First-principles data

KSnTe2 in I4/mcm by r²SCAN → shear modulus 10 GPa, modulus of elasticity 25 GPa
rhombohedral BiAlO3 in R3c, Ga on Bi's site by the study of a defect (r²SCAN, against HSE06's band edges) → defect formation energy at mid-gap under the most favorable growth conditions 2.39 eV